{"formula": "gaseous CBrI2", "case": "name: bromodiiodomethyl radical", "xc": "ωB97X-D3(BJ)", "harmonic frequency 1 of 6 (lowest to highest) [cm^-1]": 114, "harmonic frequency 2 of 6 (lowest to highest) [cm^-1]": 127, "harmonic frequency 3 of 6 (lowest to highest) [cm^-1]": 134, "harmonic frequency 4 of 6 (lowest to highest) [cm^-1]": 247, "harmonic frequency 5 of 6 (lowest to highest) [cm^-1]": 792, "harmonic frequency 6 of 6 (lowest to highest) [cm^-1]": 820}
{"formula": "amorphous phase of In-Ga-Zn-O with 3:1:2 cation stoichiometry", "case": "O atom (bonded to 2 In and 2 Zn; 2.70 Å from the defect) at interstitial H (charge -1; as H on metal; nearest metals In at 1.7 Å, Zn at 2.4 Å, Zn at 2.4 Å, Zn at 2.5 Å and In at 2.8 Å)", "xc": "r²SCAN", "remark": "not checked against measurements; a learned potential made the glass; usually not the lowest form at this charge; without the cell's charged background, about 0.2 eV higher per unit of positive charge; with the core hole its sign may differ", "initial-state contribution to the O 1s binding energy shift from the average over O atoms in the defect-free film [eV]": -0.18, "initial-state O 1s core-level shift (CLS) from the same atom's binding energy in the pristine structure [eV]": -0.09}
{"formula": "V_O defect in amorphous In-Ga-Zn oxide, In/Ga/Zn = 1/3/2", "case": "simulation cell of 168 atoms, sample ID 8, Fermi level at the conduction band bottom, energies vs. ½O₂", "xc": "HSE06 (relaxed in HSE06)", "remark": "a learned potential made the glass; not checked against measurements", "sum of the lowest formation energy and the long-range migration barrier, charge +2 [eV]": 4.41}
{"formula": "gas-phase dissociative electron attachment e⁻ + As(NMe2) → As + NMe2⁻", "xc": "ωB97M-V//ωB97X-D3(BJ)", "remark": "not checked against measurements; a ground state's spin is unsure", "Eth (thermochemical, 0 K) [eV]": 1.73}
{"formula": "model native oxide of Mo: a-MoO₃, 4.1 OH nm⁻²", "case": "reaction HfCpCl3 → Hf(C5H5)Cl2* + Cl* (HfCpCl3 = trichloro(cyclopentadienyl)hafnium), surface cell area 1.46 nm²", "xc": "optB88-vdW//r2SCAN+rVV10", "remark": "r2SCAN+rVV10 missed its lab check on barriers; from a constrained structure, not a true saddle; one patch of a glass that a learned potential made", "activation barrier from the adsorbed state [eV]": 0.63, "transition-state level, with the zero of energy at the separated reactants [eV]": -0.57}
{"formula": "pristine (100) surface of TiN", "case": "reaction Mo(NMe2)4 → C8H23MoN4* + H* (by C-H scission, on the surface's metal atoms; Mo(NMe2)4 = tetrakis(dimethylamido)molybdenum) at a full inhibitor layer of aniline (bound by aniline → C6H6N* + ½ H2; 4.5 per nm²), surface cell area 1.78 nm²", "xc": "rev-vdW-DF2//r2SCAN+rVV10", "remark": "not checked against measurements; from a constrained structure, not a true saddle; its electronic state is in doubt; the inhibitors move aside, over an unknown barrier", "activation barrier from the adsorbed state [eV]": 4.50}
{"formula": "the reaction CCHCHCHC* → CCHCCHC* + H* on Ni(111)", "xc": "r2SCAN+rVV10//rev-vdW-DF2", "remark": "not checked against measurements", "ΔE_rxn (species adsorbed separately) [eV]": 0.57}
{"formula": "dissociative electron ionisation of an isolated Sb(NH₂)₃ molecule into Sb(NH₂)₂⁺, neutral NH₂ and 2 outgoing electrons", "xc": "B2GP-PLYP-D3(BJ)//ωB97X-D3(BJ)", "remark": "not checked against measurements", "Eth (thermochemical, 0 K) [eV]": 9.26}